AM05 predicts that MgAs2TiS6 in R3, rhombohedral (remark: doubtful) has a direction-averaged hole mass mh (harmonic mean) of 0.869 m₀.
GGA-PBEsol predicts that RbAgCuBr4 in P4_2/mmc, tetragonal has a heat of formation of -0.74 eV atom⁻¹.